Simulation summary

When Si₂H₆ on TaSi₂(101̄2) with Si termination and an Cl precoverage of 9.2 per nm² (surface cell area 1.53 nm²) is calculated with rev-vdW-DF2 (remark: the surface itself rearranges; the layer rearranges into a lower form than its reference; it may split as it lands; may include a further rebuilding of the surface; the layer is metastable), the longest Si-H bond length in the adsorbate is 1.50 Å and the d_Si–Si of the adsorbed species is 2.35 Å.
When a SiH₃OCH(CH₃)₂ surface species on C54-TiSi₂(131) with Si and Ti in the outermost layer (axis lengths a < b < c) is calculated with rev-vdW-DF2 (remark: some starts fell apart, so it may be short-lived), the longest Si-H bond length in the adsorbate is 1.74 Å.
When SiH3N(CH3)2 adsorbed on Co/Si-terminated CoSi(100) precovered with 0.6 iPr-dad per nm² (1.56 nm² cell, iPr-dad: 1,4-diisopropyl-1,4-diazabutadiene) is calculated with rev-vdW-DF2 (remark: it may split as it lands), the longest Si-H bond length in the adsorbate is 1.81 Å.
We ran rev-vdW-DF2 on Si3H8 adsorbed on Si-terminated IrSi(011) (axes b < a < c) precovered with 2.5 CH2CHCH2 per nm² (1.57 nm² cell) (remark: it may split as it lands) and found that its longest Si-H bond length in the adsorbate is 1.50 Å and its d_Si–Si of the adsorbed species is 2.35 Å.